{"formula": "Au₄SrBaO₈", "sg": "I-4", "xc": "MACE-MPA-0 (machine-learned potential)", "Voigt–Reuss–Hill shear modulus [GPa]": 35.51, "modulus of elasticity (Hill average) [GPa]": 93.18, "ω_max(Γ) of the simulation cell [cm^-1]": 574.4, "energy relative to the composition-weighted average of BaAu₂O₄ and SrAu₂O₄ in their I41/a forms [meV/atom]": 5.066, "ν_VRH": 0.312, "isotropic aggregate VP [km/s]": 3.840}
{"formula": "BaSeS", "sg": "Cc", "case": "(010) surface, 4.9 Å film", "xc": "DFT (r2SCAN)", "calculated minimum direct band gap [eV]": 2.050}